- amorphous SiO2 with 4.1 OH per nm², reaction O-[C4H12NSi]* + HfI4 → O-HfI3* + [C4H12NSi]I at a full inhibitor layer of bis(dimethylamino)dimethylsilane (bound by SiMe2(NMe2)2 + H* → SiC4H12N* + C2H7N; 2.1 per nm²), 1.45 nm² cell: rev-vdW-DF2//r2SCAN+rVV10 (remark: not checked against measurements; one patch of a glass that a learned potential made; the slab has a lower form) ΔE_TS (vs. separated reactants) 1.23 eV, E_TS − E_IS, with the adsorbed state as initial state (IS) 1.49 eV, final-state energy with products adsorbed, relative to reactants at infinite separation 0.82 eV, energy of the separated products relative to the separated reactants 0.12 eV